Li2PdTl [F-43m] / r²SCAN / total magnetic moment per atom: 0.00 μ_B/atom
BiPSeS3 [P-1] / HSE / calculated Eg^dir: 2.48 eV
monoclinic Ba2TiSiO6 [Cm] / the Bethe-Salpeter equation (on r2SCAN's bands) / Eb^BSE (lowest singlet exciton): 1.659 eV / energy of the first bright exciton relative to the lowest singlet exciton: 379 meV / total oscillator strength f_tot of the first bright exciton: 0.24 per nm³ / singlet–triplet exchange splitting of the lowest exciton: 198.5 meV
TaNbB4 [P6/mmm] / r²SCAN / majority-minus-minority spin polarisation of the current: 0.0 % / minimum plasma energy ħω_p over all directions: 8.62 eV / ħω_p (largest principal component): 8.96 eV / electron mean free path–resistivity product λρ_0: 6.2 10⁻¹⁶ Ω m² / resistivity–mean free path product along the most favorable axis: 5.9 10⁻¹⁶ Ω m² / ρλ along the worst axis: 6.4 10⁻¹⁶ Ω m²